Simulation summary

1. amorphous oxide with a metal composition of In:Ga:Zn = 2:1:2, O atom (of a hydroxyl; neighbours Zn at 2.04 Å (which has 5 O), Zn at 2.08 Å (4 O), In at 2.26 Å (5 O); H at 0.989 Å; 0.99 Å from the defect) at interstitial H (charge -1; as a hydroxyl; nearest metals Zn at 2.4 Å, Zn at 2.5 Å, In at 2.7 Å, In at 2.9 Å and In at 3.0 Å): LAK on r2SCAN geometries (remark: such values missed their lab check; a learned potential made the glass; it may ionize in a larger cell; metals trap two of the electrons, and in HSE06 such forms are almost never as stable as charge +1; includes a lasting rearrangement of the glass) ¹⁷O quadrupolar coupling constant C_Q -4.32 MHz, η (EFG) 0.37
2. amorphous In-Ga oxide (In:Ga = 1:2), O atom (bonded to 1 In and 3 Ga; to 1 In and 2 Ga without the defect; 3.33 Å from the defect) at an O vacancy (charge +2; the missing O was bonded to 3 Ga; nearest metals Ga at 1.9 Å, Ga at 2.2 Å, Ga at 2.6 Å, In at 2.8 Å and Ga at 3.1 Å): HSE06 on r2SCAN geometries (remark: such values missed their lab check; a learned potential made the glass; includes a lasting rearrangement of the glass; the sign means little, as η is near 1) ¹⁷O quadrupolar coupling constant C_Q -1.85 MHz
3. amorphous Ga-Zn oxide (Ga:Zn = 2:1), O atom (bonded to 2 Ga and 1 Zn; 3.09 Å from the defect) at an O vacancy holding one H (charge +1; as H on metal; the missing O was bonded to 2 Ga and 1 Zn; nearest metals Ga at 1.7 Å, Zn at 2.0 Å, Ga at 2.5 Å, Zn at 2.9 Å and Ga at 3.1 Å): LAK on r2SCAN geometries (remark: such values missed their lab check; a learned potential made the glass; includes a lasting rearrangement of the glass) ¹⁷O quadrupolar coupling constant C_Q 4.98 MHz
4. In₂O₃ with an amorphous structure, O atom (bonded to 3 In; 3.68 Å from the defect) at interstitial H (charge -1; as a hydroxyl; nearest metals In at 2.5 Å, In at 2.7 Å, In at 2.9 Å, In at 2.9 Å and In at 3.1 Å): LAK on r2SCAN geometries (remark: such values missed their lab check; a learned potential made the glass; the structure isn't a minimum in HSE06; it may ionize in a larger cell; metals trap two of the electrons, and in HSE06 such forms are almost never as stable as charge +1) ¹⁷O quadrupolar coupling constant C_Q 5.14 MHz